Simulation summary

r2SCAN+rVV10 gives Ca2HgSn in Fm-3m a bulk modulus B of 42 GPa.

r2SCAN+U gives ordered YW0.5Mo0.5O3 in P2_1/c a bulk modulus B of 187 GPa.